La-doped tetragonal (P42/nmc) Hf0.5Zr0.5O2 with La on 6.25% of cation sites and compensating vacancies on 1.56% of O sites, zero external stress, random alloy modelled by one Hf15Zr15La2O63 SQS by r²SCAN+rVV10 (remark: the tetragonal cell is distorted, and is tetragonal only on average) => crystal volume per cation-sublattice site 34.01 Å^3